First-principles data

compound  space group  system  functional  remark  result
Au2 Pb1 Sn3 Sr3  Cm, #8  -  DFT (PBEsol)  -  formation energy per atom -0.63 eV per atom
ordered Mg₀.₅Cd₀.₂₅Hg₀.₂₅Se  P3m1, #156  (112̄0) slab, 10.7-Å-thick slab  MACE-MPA-0 (machine-learned potential)  -  surface energy 0.28 J m-2
Rh2 Y1 Zn2  P4/mbm, #127  (101) slab, 11.2-Å-thick slab  HISS  -  DOS near EF (about ±0.2 eV) 0.285 states/eV per atom
MnNiSTe  R3m  neutral Ni-on-S antisite, 28-atom cell, from the pure elements  PET-OMat-S (machine-learned potential)  doubtful: it includes the strain energy of another functional's geometry  E_f 2.64 eV
PtNiS4  P2/m  sheet, 1 layer  r2SCAN+D3(BJ)  -  IP 6.37 eV
La5 Sb1 Si2  Fmmm, #69  germanium replacing silicon, 1/8 substitution  hybrid DFT (HSE06)  doubtful: this method may have relaxed the cell to another structure than the given one  DOS near EF (about ±0.4 eV) 0.950 states/eV per atom
ordered Cs₀.₂₅Rb₀.₇₅ScS₂  R3m, #160  -  hybrid DFT (HSE06)  -  theoretical band gap 2.89 eV
La1 Si3 Ta1  P6₃/mmc, #194  (112̄0) slab, 12.4-Å-thick slab  HSEsol+SOC  -  workfunction 4.46 eV
Co1 Nb2 Se6  C2/m, #12  -  r2SCAN+rVV10  -  volume 21.6 Å³/atom
Ag3NO3Se  R3c  Br substituting for Se, 1 in 4  PBEsol+D3(BJ)  doubtful: it includes the strain energy of another functional's geometry  substitution energy E_sub 3.68 eV
TaCo2In  Fm-3m  -  DFT (PBEsol)  -  DOS near EF (about ±0.2 eV) 0.446 states/eV per atom; average electron speed at the Fermi level 2.813 10⁵ m/s; near-EF spin polarization 8.57 %; highest spin magnetic moment among all atomic sites 0.997 μB
Ag3 Al4 Cu1 La2  P4̄m2, #115  -  hybrid DFT (HSE06)  -  DOS near EF (about ±0.4 eV) 0.515 states/eV per atom